DFT results

Crystal; Case; Theory; Remark; Result
amorphous In-Ga-Zn-O (In:Ga:Zn = 1:4:1); "O atom (of a hydroxyl; neighbours Ga at 1.96 Å (which has 6 O), Zn at 2.01 Å (4 O), Ga at 2.13 Å (5 O); H at 0.983 Å; 0.98 Å from the defect) at interstitial H (charge -1; as a hydroxyl; nearest metals Zn at 2.4 Å, Ga at 2.4 Å, Ga at 2.4 Å, Ga at 2.5 Å and Ga at 2.7 Å)"; LAK on r²SCAN geometries; "such values missed their lab check; a learned potential made the glass; metals trap two of the electrons, and in HSE06 such forms are almost never as stable as charge +1; includes a lasting rearrangement of the glass"; "oxygen-17 quadrupolar coupling C_Q -4.85 MHz; quadrupolar asymmetry 0.04"
amorphous indium-gallium oxide (2:1 In:Ga); "O atom (bonded to 2 In and 1 Ga; 3.15 Å from the defect) at interstitial H (charge -1; as H on metal; nearest metals In at 1.8 Å, In at 2.0 Å, In at 2.1 Å, Ga at 3.2 Å and In at 3.5 Å)"; DFT (r2SCAN); "such values missed their lab check; a learned potential made the glass; usually not the lowest form at this charge"; "oxygen-17 quadrupolar coupling C_Q 4.49 MHz; quadrupolar asymmetry 0.50"
amorphous gallium-zinc oxide (1:5 Ga:Zn); O atom (bonded to 1 Ga and 2 Zn at 1.79 to 1.93 Å), non-defective cell, melt-quench realization 5; r²SCAN with semicore states; "such values missed their lab check; a learned potential made the glass; the sign means little, as η is near 1"; oxygen-17 quadrupolar coupling C_Q 3.76 MHz
amorphous indium-zinc oxide (2:1 In:Zn); O atom (bonded to 3 In and 1 Zn at 1.95 to 2.28 Å), non-defective cell, melt-quench realization 3; LAK on r²SCAN geometries; "such values missed their lab check; a learned potential made the glass"; oxygen-17 quadrupolar coupling C_Q -1.03 MHz
amorphous In-Ga oxide (In:Ga = 1:5); "O atom (bonded to 2 In and 2 Ga; 2.59 Å from the defect) at interstitial H (charge -1; as H on metal; nearest metals Ga at 1.6 Å, Ga at 2.3 Å, Ga at 2.4 Å, Ga at 2.9 Å and In at 3.2 Å)"; LAK on r²SCAN geometries; "such values missed their lab check; a learned potential made the glass; usually not the lowest form at this charge"; oxygen-17 quadrupolar coupling C_Q -2.99 MHz
non-crystalline Ga₂O₃; O atom (bonded to 3 Ga at 1.83 to 1.89 Å), non-defective cell, melt-quench realization 8; LAK on r²SCAN geometries; "such values missed their lab check; a learned potential made the glass"; oxygen-17 quadrupolar coupling C_Q 4.21 MHz
amorphous gallium-zinc oxide (1:2 Ga:Zn); "O atom (bonded to 1 Ga and 2 Zn; 2.22 Å from the defect) at interstitial H (charge +1; as a hydroxyl; nearest metals Zn at 2.5 Å, Ga at 2.5 Å, Zn at 2.6 Å, Zn at 2.9 Å and Zn at 3.1 Å)"; LAK on r²SCAN geometries; "such values missed their lab check; a learned potential made the glass"; oxygen-17 quadrupolar coupling C_Q -3.95 MHz
amorphous indium-zinc oxide (1:2 In:Zn); "O atom (bonded to 1 In and 2 Zn; 3.84 Å from the defect) at interstitial H (charge -1; as H on metal; nearest metals Zn at 1.6 Å, In at 1.8 Å, Zn at 2.4 Å, Zn at 2.9 Å and Zn at 3.1 Å)"; DFT (r2SCAN); "such values missed their lab check; a learned potential made the glass; usually not the lowest form at this charge"; "oxygen-17 quadrupolar coupling C_Q 5.42 MHz; quadrupolar asymmetry 0.42"
amorphous In-Ga-Zn oxide (In:Ga:Zn = 1:3:6); "O atom (bonded to 1 Ga and 2 Zn; to 1 Ga and 3 Zn without the defect; 1.94 Å from the defect) at interstitial H (charge +1; as a hydroxyl; nearest metals Ga at 2.4 Å, Zn at 2.6 Å, Zn at 2.6 Å, Ga at 2.8 Å and Zn at 3.1 Å)"; DFT (r2SCAN); "such values missed their lab check; a learned potential made the glass"; "oxygen-17 quadrupolar coupling C_Q 4.75 MHz; quadrupolar asymmetry 0.47"
amorphous gallium-zinc oxide (5:1 Ga:Zn); "O atom (bonded to 3 Ga; 3.11 Å from the defect) at interstitial H (charge -1; as a hydroxyl; nearest metals Ga at 2.3 Å, Ga at 2.5 Å, Ga at 2.6 Å, Zn at 2.7 Å and Ga at 2.9 Å)"; LAK on r²SCAN geometries; "such values missed their lab check; a learned potential made the glass; metals trap two of the electrons"; oxygen-17 quadrupolar coupling C_Q 5.49 MHz
amorphous Ga-Zn oxide (Ga:Zn = 1:1); "O atom (bonded to 1 Ga and 2 Zn; 3.96 Å from the defect) at an O vacancy holding one H (charge +1; as H on metal; the missing O was bonded to 2 Ga and 1 Zn; nearest metals Ga at 1.8 Å, Ga at 2.7 Å, Zn at 3.0 Å, Zn at 3.5 Å and Ga at 3.6 Å)"; DFT (r2SCAN); "such values missed their lab check; a learned potential made the glass"; "oxygen-17 quadrupolar coupling C_Q 5.38 MHz; quadrupolar asymmetry 0.45"
amorphous InGaZnO4 (cooled at 3 K/ps); "O atom (bonded to 2 In and 2 Zn; 3.94 Å from the defect) at an O vacancy (charge +2; the missing O was bonded to 2 In, 1 Ga and 1 Zn; nearest metals Zn at 2.3 Å, Ga at 2.3 Å, In at 2.4 Å, In at 2.4 Å and Zn at 3.7 Å)"; HSE06 on r²SCAN geometries; "such values missed their lab check; a learned potential made the glass"; oxygen-17 quadrupolar coupling C_Q -1.46 MHz
amorphous Ga-Zn oxide (Ga:Zn = 2:1); O atom (bonded to 2 Ga and 1 Zn at 1.85 to 1.98 Å), defect-free, quenched sample 6; r²SCAN with semicore states; "such values missed their lab check; a learned potential made the glass; the sign means little, as η is near 1"; oxygen-17 quadrupolar coupling C_Q -5.27 MHz
amorphous indium-gallium oxide (3:1 In:Ga); "O atom (bonded to 3 In; 3.33 Å from the defect) at interstitial H (charge +1; as a hydroxyl; nearest metals Ga at 2.5 Å, In at 2.6 Å, In at 2.9 Å, In at 3.0 Å and In at 3.1 Å)"; LAK on r²SCAN geometries; "such values missed their lab check; a learned potential made the glass"; oxygen-17 quadrupolar coupling C_Q 3.18 MHz
amorphous In-Ga-Zn-O (In:Ga:Zn = 4:2:3); "O atom (neighbours In at 2.00 Å (which has 5 O), In at 2.04 Å (5 O), In at 2.10 Å (5 O); 2.44 Å from the defect) at an O vacancy holding two H (charge 0; as two H on metals; the missing O was bonded to 1 In, 1 Ga and 2 Zn; nearest metals Ga at 1.6 Å, Zn at 1.9 Å, In at 2.5 Å, Zn at 2.7 Å and Zn at 3.4 Å)"; DFT (r2SCAN); "such values missed their lab check; a learned potential made the glass"; "oxygen-17 quadrupolar coupling C_Q 5.58 MHz; quadrupolar asymmetry 0.48"
amorphous In-Ga-Zn-O (In:Ga:Zn = 1:2:1); O atom (bonded to 1 In, 1 Ga and 1 Zn at 1.80 to 2.10 Å), non-defective cell, melt-quench realization 5; r²SCAN with semicore states; "such values missed their lab check; a learned potential made the glass"; oxygen-17 quadrupolar coupling C_Q 4.63 MHz
amorphous In-Ga-Zn-O (In:Ga:Zn = 3:2:1); "O atom (bonded to 1 In, 1 Ga and 1 Zn; 2.82 Å from the defect) at interstitial H (charge -1; as H on metal; nearest metals In at 1.8 Å, In at 1.9 Å, In at 2.7 Å, In at 3.0 Å and Zn at 3.2 Å)"; HSE06 on r²SCAN geometries; "such values missed their lab check; a learned potential made the glass; usually not the lowest form at this charge"; oxygen-17 quadrupolar coupling C_Q 5.56 MHz
amorphous indium-gallium oxide (1:1 In:Ga); O atom (bonded to 3 In at 2.05 to 2.08 Å), non-defective cell, melt-quench realization 5; LAK on r²SCAN geometries; "such values missed their lab check; a learned potential made the glass"; oxygen-17 quadrupolar coupling C_Q 5.26 MHz
amorphous In-Ga-Zn oxide (In:Ga:Zn = 5:1:6); "O atom (bonded to 4 In; 3.36 Å from the defect) at an O vacancy (charge +2; the missing O was bonded to 1 In and 3 Zn; nearest metals Zn at 2.2 Å, In at 2.3 Å, Zn at 2.3 Å, Zn at 2.9 Å and Zn at 3.7 Å)"; DFT (r2SCAN); "such values missed their lab check; a learned potential made the glass; includes a lasting rearrangement of the glass"; "oxygen-17 quadrupolar coupling C_Q -1.68 MHz; quadrupolar asymmetry 0.59"
amorphous indium-gallium oxide (1:2 In:Ga); "O atom (bonded to 2 In and 2 Ga; 4.00 Å from the defect) at interstitial H (charge +1; as a hydroxyl; nearest metals Ga at 2.4 Å, Ga at 2.5 Å, In at 2.5 Å, Ga at 2.6 Å and In at 2.8 Å)"; DFT (r2SCAN); "such values missed their lab check; a learned potential made the glass"; "oxygen-17 quadrupolar coupling C_Q -2.52 MHz; quadrupolar asymmetry 0.50"
amorphous indium-zinc oxide (1:5 In:Zn); "O atom (bonded to 1 In and 3 Zn; 3.64 Å from the defect) at an O vacancy (charge +2; the missing O was bonded to 4 Zn; nearest metals Zn at 2.1 Å, Zn at 2.4 Å, Zn at 2.5 Å, Zn at 3.1 Å and Zn at 3.2 Å)"; DFT (r2SCAN); "such values missed their lab check; a learned potential made the glass; includes a lasting rearrangement of the glass"; "oxygen-17 quadrupolar coupling C_Q -2.47 MHz; quadrupolar asymmetry 0.28"
amorphous indium-zinc oxide (5:1 In:Zn); O atom (bonded to 4 In at 2.13 to 2.44 Å), non-defective cell, melt-quench realization 7; LAK on r²SCAN geometries; "such values missed their lab check; a learned potential made the glass"; oxygen-17 quadrupolar coupling C_Q 2.01 MHz
amorphous In-Ga-Zn-O (In:Ga:Zn = 2:3:1); "O atom (bonded to 1 In and 2 Ga; 3.70 Å from the defect) at interstitial H (charge -1; as a hydroxyl; nearest metals Ga at 2.3 Å, Ga at 2.4 Å, In at 2.7 Å, In at 2.8 Å and In at 3.0 Å)"; DFT (r2SCAN); "such values missed their lab check; a learned potential made the glass; metals trap two of the electrons, and in HSE06 such forms are almost never as stable as charge +1; includes a lasting rearrangement of the glass"; "oxygen-17 quadrupolar coupling C_Q 4.36 MHz; quadrupolar asymmetry 0.51"
amorphous In-Ga-Zn-O (In:Ga:Zn = 2:1:3); "O atom (bonded to 2 In and 2 Zn; 3.16 Å from the defect) at interstitial H (charge -1; as H on metal; nearest metals Zn at 1.6 Å, In at 1.9 Å, In at 3.1 Å, In at 3.3 Å and Zn at 3.5 Å)"; LAK on r²SCAN geometries; "such values missed their lab check; a learned potential made the glass; usually not the lowest form at this charge"; oxygen-17 quadrupolar coupling C_Q 2.81 MHz